Simulation summary

MACE-MPA-0 (machine-learned potential) gives CsKAsH [P3m1] an elastic stiffness coefficient c44 of 3.89 GPa, a Poisson's ratio (Voigt–Reuss–Hill average) of 0.314, an isotropic aggregate V_P of 2.345 km s⁻¹, a transverse acoustic velocity v_T in polycrystalline form of 1.220 km s⁻¹ and a Debye temperature from elastic constants of 124.0 K.
MACE-MPA-0 (machine-learned potential) predicts that In3Al3Sb2As4 [P3m1] has an elastic stiffness coefficient c44 of 19.95 GPa, a Poisson's ratio (Voigt–Reuss–Hill average) of 0.312, a calculated Vickers hardness (empirical relation) of 3.484 GPa, an isotropic aggregate V_P of 4.243 km s⁻¹, a transverse acoustic velocity v_T in polycrystalline form of 2.217 km s⁻¹ and a Debye temperature from elastic constants of 241.6 K.
HSE06 hybrid DFT predicts that K2BaPtO4 [I-4m2] has an elastic stiffness coefficient c44 of 12.22 GPa, a Poisson's ratio (Voigt–Reuss–Hill average) of 0.306, an isotropic aggregate V_P of 4.070 km s⁻¹, a transverse acoustic velocity v_T in polycrystalline form of 2.150 km s⁻¹ and a Debye temperature from elastic constants of 275.7 K.
r2SCAN meta-GGA predicts that Na6O2S [P-31m] has an elastic stiffness coefficient c44 of 20.01 GPa, a highest Γ-point phonon frequency of the simulation cell of 399.0 1/cm, a Poisson's ratio (Voigt–Reuss–Hill average) of 0.278, an isotropic aggregate V_P of 5.222 km s⁻¹, a transverse acoustic velocity v_T in polycrystalline form of 2.895 km s⁻¹ and a Debye temperature from elastic constants of 352.7 K.